Calculated properties

r²SCAN predicts that RuNiAl2 [Cmmm] ([100] axis strained uniaxially by +1%) has a density of states within about 0.2 eV of the Fermi energy of 0.220 states/eV per atom.

PBE+D3(BJ) predicts that WMoSe4 [P-6m2] (+2.4% biaxial strain in the (0001) plane) (remark: without LO-TO splitting) has a highest Γ-point phonon frequency of 341 cm-1.

PBE gives NaHHf2O5 [Cm] (remark: doubtful: it includes the strain energy of another functional's geometry) a ΔEf of -2.73 eV atom⁻¹.

PBEsol gives ordered InGa0.5Al0.5O3 [R3] (under biaxial strain of -1.5% in the (0001) plane) an electron band mass of 0.24 m_0.